DFT results

[r²SCAN] Zr2Co2Au intermetallic (#71) (remark: doubtful: the cells may be in different spin or electronic states, so their differences needn't come from the stated change): formation energy from the elements = -0.3 eV per atom
[HSE] Al8P5As3 (Pm): formation energy from the elements = -0.7 eV per atom
[r2SCAN+D3(BJ)] Sb4SSeTe4 (#8): formation energy from the elements = -0.2 eV per atom
[TM] tantalum gold antimonide (TaAu6Sb) (#123): formation energy from the elements = 0.1 eV per atom
[MACE-MPA-0 (machine-learned potential)] lead zinc selenide (PbZnSe2) (#26): formation energy from the elements = -0.6 eV per atom
[HSE] manganese zinc fluoride (MnZnF4) (#1) (remark: not the ground state): formation energy from the elements = -2.7 eV per atom
[r²SCAN] yttrium magnesium silicide (Y2Mg3Si2) (#12): formation energy from the elements = -0.5 eV per atom
[rMS-RPBEl] scandium indium gallium nitride (Sc3InGaN5) (#44): formation energy from the elements = -0.9 eV per atom
[HSE] Rh2CoPtAl4 intermetallic (#166) (remark: doubtful): formation energy from the elements = -1.1 eV per atom
[GGA-PBEsol] potassium nickel lead oxide (K2NiPbO4) (#10): formation energy from the elements = -1.1 eV per atom
[SCAN] SnGe4S2Te3 (#107) (remark: doubtful: it includes the strain energy of another functional's geometry): formation energy from the elements = -0.1 eV per atom
[SevenNet-0 (machine-learned potential)] Tl3TeO3F3 (#146) (remark: doubtful: it relaxed to a cell whose proportions differ from the given one's by over 8%): formation energy from the elements = -1.4 eV per atom
[GGA-PBEsol] Zn3SSeTe (#44): formation energy from the elements = -0.6 eV per atom
[r²SCAN] PbIr2S6 (P-31m): formation energy from the elements = -0.3 eV per atom
[r²SCAN] ordered PuIn0.5Ga0.5 (#123) (remark: doubtful: it relaxed to a cell whose proportions differ from the given one's by over 8%): formation energy from the elements = -0.5 eV per atom
[HSE] Lu3Bi3Al2N (Fmm2): formation energy from the elements = -0.4 eV per atom
[rSCAN] Hf7Ru intermetallic (#139) (remark: doubtful: it includes the strain energy of another functional's geometry): formation energy from the elements = 0.0 eV per atom
[r²SCAN] cesium potassium zirconium selenide (Cs2K2ZrSe4) (#21): formation energy from the elements = -1.5 eV per atom
[PET-OMAD-S (machine-learned potential)] yttrium scandium antimonide (YSc2Sb3) (#139): formation energy from the elements = -1.0 eV per atom
[r²SCAN] La2O2Cl5 (#65): formation energy from the elements = -1.9 eV per atom
[MACE-MPA-0 (machine-learned potential)] Cd2GeO4 (#122): formation energy from the elements = -1.5 eV per atom
[WC] Co3PtCu3 intermetallic (#160) (remark: doubtful: it includes the strain energy of another functional's geometry): formation energy from the elements = 0.2 eV per atom
[r2SCAN+rVV10] Ga3B5N5As3 (P3m1): formation energy from the elements = 0.1 eV per atom
[BEEF-vdW] La6Co2Pd intermetallic (#163): formation energy from the elements = -0.2 eV per atom